First-principles data

[DFT-r2SCAN] Cs2CN2HCl in Pnma: formation energy from the elements = -0.9 eV per atom